[r²SCAN] tetragonal ZrSiO4 (No. 141), hydrogen interstitial neighboring an oxygen-site vacancy (H_i–V_O), charge -3 (remark: such values missed their lab check; the frozen core may make Si's shifts 10 to 20% too large): Si 2p EB(defective) − EB(pristine) in the initial-state picture for an atom 1.4 Å from the defect centre = -2.03 eV, Si 2p EB(defective) − EB(pristine) in the initial-state picture for an atom 3.1 Å from the defect centre = -0.67 eV
[r²SCAN] β-Si3N4, silicon antisite on the nitrogen site neighboring substitutional magnesium on the silicon site (Si_N–Mg_Si), charge +1, on the N site with 3 Si at 1.73 Å (remark: such values missed their lab check; the frozen core may make Si's shifts 10 to 20% too large): Si 2p EB(defective) − EB(pristine) in the initial-state picture for an atom 2.0 Å from the defect centre = -0.45 eV, Si 2p EB(defective) − EB(pristine) in the initial-state picture for an atom 2.9 Å from the defect centre = 0.67 eV, Si 2p EB(defective) − EB(pristine) in the initial-state picture for an atom 3.0 Å from the defect centre = 0.80 eV, initial-state Si 2p core-level shift (CLS) in binding energy vs. pristine bulk, mean over 2 atoms 3.3 Å from the defect centre = 0.38 eV